r2SCAN run on TiNbB4 (space group P6/mmm, no. 191) finished: cell length a = 3.065 angstrom, lattice constant c = 6.537 angstrom, density ρ = 5.747 g cm⁻³, ⟨dNN⟩ = 1.983 angstrom
PBE run on SrPbTi2O6 (space group Pmm2), at 8 GPa finished: cell length a = 3.891 angstrom, unit-cell parameter b = 7.791 angstrom, lattice constant c = 3.940 angstrom, density ρ = 6.764 g cm⁻³, ⟨dNN⟩ = 2.043 angstrom, shortest Ti–X distance (X in the first shell) = 1.848 angstrom
PBEsol run on V2CSi (space group R-3m, no. 166) finished: cell length a = 2.871 angstrom, lattice constant c = 19.03 angstrom, density ρ = 5.206 g cm⁻³, ⟨dNN⟩ = 2.158 angstrom, shortest Si–X distance (X in the first shell) = 2.643 angstrom, longest Si–X distance (X = first-shell neighbor) = 2.871 angstrom
PBE run on HoMn4Al8 (space group I4/mmm, no. 139) finished: cell length a = 8.822 angstrom, lattice constant c = 5.025 angstrom